Calculated properties

PBEsol gives BaCaSr4In2O2 (I4/mmm) (+1.12% shear strain between [001] and [100]) a minimum optical phonon frequency ω_min at the Γ point (imaginary modes negative) of 13.98 cm^-1. PET-OMat-S (machine-learned potential) predicts that Ta2PtCu3 intermetallic (#166) has a minimum optical phonon frequency ω_min at the Γ point (imaginary modes negative) of 69.85 cm^-1. r2SCAN gives CaPd2 (Imma) a minimum optical phonon frequency ω_min at the Γ point (imaginary modes negative) of 50.51 cm^-1. MACE-MPA-0 (machine-learned potential) gives CTi2 (#164) a minimum optical phonon frequency ω_min at the Γ point (imaginary modes negative) of 202.8 cm^-1. r2SCAN gives PbSiGe2 (#12) (+2% uniaxial strain along [010]) a minimum optical phonon frequency ω_min at the Γ point (imaginary modes negative) of 34.64 cm^-1. r2SCAN+D3(BJ) gives Nb2O2IBr3 (#1) (+3% uniaxial strain along [010]) a minimum optical phonon frequency ω_min at the Γ point (imaginary modes negative) of 63.59 cm^-1. LDA predicts that NaLi2LaP2 (P-3m1) has a minimum optical phonon frequency ω_min at the Γ point (imaginary modes negative) of 119.6 cm^-1. HSE06 predicts that Ag4Zn2InGa intermetallic (#65) (+1.5% uniaxial strain along [001]) has a minimum optical phonon frequency ω_min at the Γ point (imaginary modes negative) of 36.60 cm^-1. r2SCAN predicts that CuBOSe (#9) (at 3 GPa) has a minimum optical phonon frequency ω_min at the Γ point (imaginary modes negative) of 46.46 cm^-1, a direction-averaged optical dielectric constant of 7.542 and a mean long-wavelength refractive index of 2.746. r2SCAN+D3(BJ)-ATM predicts that Th2NAsO (P3m1) (+1.5% biaxial strain in the (0001) plane, other dimensions held) has a minimum optical phonon frequency ω_min at the Γ point (imaginary modes negative) of 87.55 cm^-1, a direction-averaged optical dielectric constant of 8.543 and a mean long-wavelength refractive index of 2.923. PBEsol gives monoclinic AgCNS (+1.5% shear strain between [010] and [100]) a minimum optical phonon frequency ω_min at the Γ point (imaginary modes negative) of 29.02 cm^-1, a direction-averaged optical dielectric constant of 5.065 and a mean long-wavelength refractive index of 2.251. r2SCAN gives BAl6N6As (R3m) a minimum optical phonon frequency ω_min at the Γ point (imaginary modes negative) of 33.28 cm^-1. PBEsol gives AuCu4 (I4/m) a minimum optical phonon frequency ω_min at the Γ point (imaginary modes negative) of 122.3 cm^-1. PET-OMat-S (machine-learned potential) gives Zr2Nb2CN3 (#65) a minimum optical phonon frequency ω_min at the Γ point (imaginary modes negative) of 28.62 cm^-1. HSE06 gives SrIn5 intermetallic (#191) a minimum optical phonon frequency ω_min at the Γ point (imaginary modes negative) of 39.17 cm^-1. r2SCAN predicts that Fr2KSbH2F4 (#139) has a minimum optical phonon frequency ω_min at the Γ point (imaginary modes negative) of -140.5 cm^-1, a direction-averaged optical dielectric constant of 3.063, a mean long-wavelength refractive index of 1.750 and an extraordinary minus ordinary refractive index of 0.255.